Simulation summary

At the transition-state theory on optB88-vdW//r2SCAN+rVV10 level, the reaction Ru(tmm)(CO)3 → C7H5O3Ru* + H* (by C-H scission, on the surface's metal atoms; Ru(tmm)(CO)3 = tricarbonyl(trimethylenemethane)ruthenium) on Ru(0001) surface covered by a quarter monolayer of oxygen on hcp sites in a (2×2) pattern (1.01 nm² surface unit cell, gas-phase pressure of 10 Pa) (remark: r2SCAN+rVV10 missed its lab check on sticking probabilities; assumes that the H is carried off) shows a log10 of the net rate per site in s⁻¹ at 150 °C, for this reaction in the absence of competing ones of 2.5, a log10 of the net rate per site in s⁻¹ at 250 °C, for this reaction in the absence of competing ones of 4.1, a log10 of the net rate per site in s⁻¹ at 350 °C, for this reaction in the absence of competing ones of 4.1 and a log10 of the net rate per site in s⁻¹ at 450 °C, for this reaction in the absence of competing ones of 4.1.